Calculated properties

thermal ALD of TiN on N/Ti-terminated TiN(100) from Ti(N(CH3)2)3Cp, then NH3, doses: 10 Pa for 2 s then 100 Pa for 10 s, with 5 s purges | a mean-field microkinetic model on RPBE//rev-vdW-DF2 (worse than guessing on published processes) (remark: this model missed its lab check; the model lacks some of a nitride's states, so a lack of growth may be false; growth from the precursor alone may be false; the model has no sink for the precursor's carbon, so any that stays limits growth; no growth of TiN; that may be false, as this functional puts deposition too far uphill) | net growth per cycle (GPC) of N at 400 °C 0.00 atoms/nm² | net growth per cycle (GPC) of Ti at 400 °C 0.00 atoms/nm²